Computed values

At the r2SCAN meta-GGA level, ordered BeTe₀.₅S₀.₅ in #122 shows a BTE-calculated LTC along the a axis at room temperature using r2SCAN of 30.81 W/(m·K), a lattice thermal conductivity along the b axis at room temperature (BTE, r2SCAN) of 30.81 W/(m·K), a κ_L,c(300 K) from DFT (r2SCAN) + phonon BTE of 34.62 W/(m·K), a phonon mean-free-path at a normalised accumulated thermal conductivity of 0.5 at room temperature (Peierls–Boltzmann equation, r²SCAN) of 360.5 nm, a κ_L (avg., isotopically pure, 300 K, r2SCAN-BTE) of 37.00 W/(m·K) and a four-phonon scattering rate of heat-carrying phonons normalized to their total rate at room temperature (Boltzmann equation, r2SCAN functional) of 3.0 %. At the r2SCAN meta-GGA level, NaGaGe₂O₆ clinopyroxene shows a BTE-calculated LTC along the a axis at room temperature using r2SCAN of 3.00 W/(m·K), a lattice thermal conductivity along the b axis at room temperature (BTE, r2SCAN) of 3.32 W/(m·K), a κ_L,c(300 K) from DFT (r2SCAN) + phonon BTE of 4.53 W/(m·K), a phonon mean-free-path at a normalised accumulated thermal conductivity of 0.5 at room temperature (Peierls–Boltzmann equation, r²SCAN) of 18.8 nm, a κ_L (avg., isotopically pure, 300 K, r2SCAN-BTE) of 3.68 W/(m·K) and a four-phonon scattering rate of heat-carrying phonons normalized to their total rate at room temperature (Boltzmann equation, r2SCAN functional) of 15.3 %. According to r2SCAN meta-GGA, MgZnPtO₄ in #74 has a BTE-calculated LTC along the a axis at room temperature using r2SCAN of 26.79 W/(m·K), a lattice thermal conductivity along the b axis at room temperature (BTE, r2SCAN) of 49.27 W/(m·K), a κ_L,c(300 K) from DFT (r2SCAN) + phonon BTE of 28.76 W/(m·K), a phonon mean-free-path at a normalised accumulated thermal conductivity of 0.5 at room temperature (Peierls–Boltzmann equation, r²SCAN) of 198.6 nm, a κ_L (avg., isotopically pure, 300 K, r2SCAN-BTE) of 35.74 W/(m·K) and a four-phonon scattering rate of heat-carrying phonons normalized to their total rate at room temperature (Boltzmann equation, r2SCAN functional) of 5.8 %. At the r2SCAN meta-GGA level, chalcopyrite CuBSe₂ shows a BTE-calculated LTC along the a axis at room temperature using r2SCAN of 6.91 W/(m·K), a lattice thermal conductivity along the b axis at room temperature (BTE, r2SCAN) of 6.91 W/(m·K), a κ_L,c(300 K) from DFT (r2SCAN) + phonon BTE of 7.91 W/(m·K), a phonon mean-free-path at a normalised accumulated thermal conductivity of 0.5 at room temperature (Peierls–Boltzmann equation, r²SCAN) of 100.7 nm, a κ_L (avg., isotopically pure, 300 K, r2SCAN-BTE) of 7.50 W/(m·K) and a four-phonon scattering rate of heat-carrying phonons normalized to their total rate at room temperature (Boltzmann equation, r2SCAN functional) of 6.6 %. At the r2SCAN+rVV10 level, Cd2ZnTe3 in Cc shows a BTE-calculated LTC along the a axis at room temperature using r2SCAN of 4.20 W/(m·K), a lattice thermal conductivity along the b axis at room temperature (BTE, r2SCAN) of 3.79 W/(m·K), a κ_L,c(300 K) from DFT (r2SCAN) + phonon BTE of 3.83 W/(m·K), a phonon mean-free-path at a normalised accumulated thermal conductivity of 0.5 at room temperature (Peierls–Boltzmann equation, r²SCAN) of 156.0 nm, a κ_L (avg., isotopically pure, 300 K, r2SCAN-BTE) of 3.98 W/(m·K) and a four-phonon scattering rate of heat-carrying phonons normalized to their total rate at room temperature (Boltzmann equation, r2SCAN functional) of 22.0 %. At the r2SCAN meta-GGA level, CuIn₂PS₂ in #119 shows a BTE-calculated LTC along the a axis at room temperature using r2SCAN of 8.74 W/(m·K), a lattice thermal conductivity along the b axis at room temperature (BTE, r2SCAN) of 8.74 W/(m·K), a κ_L,c(300 K) from DFT (r2SCAN) + phonon BTE of 6.56 W/(m·K), a phonon mean-free-path at a normalised accumulated thermal conductivity of 0.5 at room temperature (Peierls–Boltzmann equation, r²SCAN) of 183.8 nm, a κ_L (avg., isotopically pure, 300 K, r2SCAN-BTE) of 8.04 W/(m·K) and a four-phonon scattering rate of heat-carrying phonons normalized to their total rate at room temperature (Boltzmann equation, r2SCAN functional) of 20.0 %. According to r2SCAN meta-GGA, GaTaO₄ in #12 has a BTE-calculated LTC along the a axis at room temperature using r2SCAN of 7.19 W/(m·K), a lattice thermal conductivity along the b axis at room temperature (BTE, r2SCAN) of 11.54 W/(m·K), a κ_L,c(300 K) from DFT (r2SCAN) + phonon BTE of 8.03 W/(m·K), a phonon mean-free-path at a normalised accumulated thermal conductivity of 0.5 at room temperature (Peierls–Boltzmann equation, r²SCAN) of 65.4 nm, a κ_L (avg., isotopically pure, 300 K, r2SCAN-BTE) of 9.03 W/(m·K) and a four-phonon scattering rate of heat-carrying phonons normalized to their total rate at room temperature (Boltzmann equation, r2SCAN functional) of 5.8 %. At the r2SCAN meta-GGA level, In₂SnSe in #122 (remark: without scattering by electrons) shows a BTE-calculated LTC along the a axis at room temperature using r2SCAN of 4.05 W/(m·K), a lattice thermal conductivity along the b axis at room temperature (BTE, r2SCAN) of 4.05 W/(m·K), a κ_L,c(300 K) from DFT (r2SCAN) + phonon BTE of 3.82 W/(m·K), a κ_L (avg., isotopically pure, 300 K, r2SCAN-BTE) of 3.99 W/(m·K) and a lattice thermal conductivity along the most conductive direction at room temperature (BTE, r2SCAN) of 4.05 W/(m·K).